With MS2, we obtain for LaTiTaNbO8 (P2) a maximum local spin moment of 0.853 μB. Calculations on orthorhombic BaCoF6Sr (Aea2) with PBE+U yield a maximum local spin moment of 2.780 μB. With HSE06@PBE, we obtain for triclinic Cl5O4Re2 (P1) a maximum local spin moment of 0.678 μB. With GGA-PBE, we obtain for orthorhombic FeKO6Zr2 (Amm2) (remark: not the ground state) a maximum local spin moment of 4.086 μB. Calculations on rhombohedral Mn3O6Ti (R3) with HSEsol yield a maximum local spin moment of 3.985 μB. Calculations on KBaCoO3 (Cmce) with PBE+U yield a maximum local spin moment of 2.860 μB. Calculations on orthorhombic FeLiNbO4 (Imma) (spins ferromagnetic) with r²SCAN yield a maximum local spin moment of 3.736 μB. Calculations on monoclinic O4SeV (P21/c) (spins ferromagnetic) with GGA-PBE yield a maximum local spin moment of 1.129 μB. With PBE+U, we obtain for orthorhombic Hf2O8VZr (Pmm2) (on the lattice of Hf2ZrNbO8) a maximum local spin moment of 1.086 μB. Calculations on rhombohedral Cr2O3 (R-3c) (at 5 GPa) with GGA-PBE yield a maximum local spin moment of 2.498 μB. Measurements on Cr2O3 (corundum, R-3c) at ambient pressure find an ordered moment of 2.76 μB (for Cr). Calculations on cubic BCo2Ta4 (Fd-3m) with GGA-PBE yield a maximum local spin moment of 0.460 μB. With r²SCAN, we obtain for monoclinic O11S2V2 (C2/c) a maximum local spin moment of 0.000 μB. Calculations on KNaNiF4 (Fmm2) (+2% biaxial strain in the (110) plane) with GGA-PBE yield a maximum local spin moment of 1.587 μB, an elastic strain energy of 2.089 meV per atom and a mean biaxial stress (tension positive) of 1.395 GPa. With r²SCAN, we obtain for orthorhombic BaF6Mn (Cmme) a maximum local spin moment of 3.060 μB. With r²SCAN, we obtain for orthorhombic BaO4SrV (Pna21) a maximum local spin moment of 0.910 μB. With PBE+U, we obtain for tetragonal Na2O6TaV (P4/mmm) a maximum local spin moment of 0.000 μB.